Calculated properties

| compound | symmetry | case | method | electron affinity [eV] | experimental value |
|---|---|---|---|---|---|
| ZnMnO3 | R-3 | (0001) surface, ending in Zn over 3 O, from the bulk band edges | r2SCAN+U | 4.35 | - |
| (110)-oriented MgScRhO$_{4}$ surface | Imma | a half-occupied layer of Mg termination above 2 O, from the bulk band edges | r2SCAN meta-GGA | 2.96 | - |
| cuprous oxide (Cu$_{2}$O) | Fd-3m | (111) facet, a half-occupied layer of Cu termination above O, from the bulk band edges | HSE06 hybrid DFT | 2.53 | Cu2O (cuprite, Pn-3m): electron affinity = 3.1 eV (300 K, approximate value) |
| (001)-oriented CuInSiTe$_{4}$ surface | I-4 | 2 Te termination above CuIn, from the bulk band edges | r2SCAN+rVV10 | 3.90 | - |
| BaCaGa4O8 | Imm2 | (110) surface, ending in O over GaO, from the bulk band edges | HSE06 hybrid DFT | 3.09 | - |
| (010)-oriented CuMgInTe$_{3}$ surface | Cm | CuMgInTe$_{3}$ termination above CuMgInTe$_{3}$, from the bulk band edges | r2SCAN+rVV10 | 4.04 | - |
| rhombohedral CrVMo2O6(11-20) surface | R3, No. 146 | O-terminated, with O and O beneath, from the bulk band edges | HSE06 hybrid DFT | 3.11 | - |
| Ca2AlSbO6 | P21/c | (10-1) surface, ending in 2 O over O, from the bulk band edges | HSE06 hybrid DFT | 2.47 | - |